Q: What does r2SCAN meta-GGA give for a neutral native Cu interstitial in Cu2Al3 in P-3m1 (Al-rich limit, 45-atom supercell) (remark: doubtful)?
A: The defect formation energy is 0.5 eV.

Q: What does r2SCAN meta-GGA give for neutral Zn on the Mg site in C15 MgZn2 (Mg-rich limit, 24-atom supercell)?
A: The defect formation energy is 1.0 eV.

Task: estimate the PET-MAD-S 1.6 (machine-learned potential) result for neutral Ge on the Sn site (site 2 of 3) in Sn5Ge7 in C2 (Sn-rich limit, 24-atom supercell).
Answer: defect formation energy -0.3 eV

Q: What does PET-OMAD-S (machine-learned potential) give for a neutral H interstitial in ScTaB4 in Pmmm (24-atom cell, from the pure elements)?
A: The defect formation energy is 1.1 eV.

Q: What does DFT-LDA give for neutral Al on the Sb site in Al3As2Sb in I-4m2 (supercell size: 54 atoms, reference: pure elements) (remark: doubtful: it includes the strain energy of another functional's geometry)?
A: The defect formation energy is 2.3 eV.

Q: What does DFT-LDA give for a neutral W-on-P antisite in a sheet of WPCl (36-atom cell, from the pure elements) (remark: doubtful: it includes the strain energy of another functional's geometry)?
A: The defect formation energy is 3.1 eV.

Q: What does GGA-PBEsol give for a neutral O monovacancy in alpha-quartz germanium dioxide (O-rich limit, 27-atom supercell)?
A: The defect formation energy is 3.1 eV.

Task: estimate the MACE-MPA-0 (machine-learned potential) result for a neutral native O interstitial in polar orthorhombic zirconia (Zr-rich limit, 24-atom supercell).
Answer: defect formation energy 7.1 eV

Task: estimate the DFT-LDA result for neutral Al on the Ga site (site 1 of 3) in InGa3Al2N6 in Cm (supercell size: 24 atoms, reference: pure elements) (remark: doubtful: it includes the strain energy of another functional's geometry).
Answer: defect formation energy -1.7 eV

Q: What does r2SCAN meta-GGA give for a neutral B monovacancy (site 4 of 5) in Al3B5N8 in Cm (supercell size: 32 atoms, reference: pure elements) (remark: doubtful: the run may have ended in a false, metastable or unconverged electronic or spin state)?
A: The defect formation energy is 7.3 eV.

Q: What does PBE+D3(BJ) give for a neutral Si-on-Ge antisite (site 1 of 2) in Ge3SiO8 in C2 (24-atom cell, from the pure elements) (remark: doubtful: it includes the strain energy of another functional's geometry)?
A: The defect formation energy is -3.3 eV.

Task: estimate the GGA-PBE result for neutral S on the W site in NbWS3Se in P3m1 (supercell size: 24 atoms, reference: pure elements) (remark: doubtful: it includes the strain energy of another functional's geometry).
Answer: defect formation energy 4.9 eV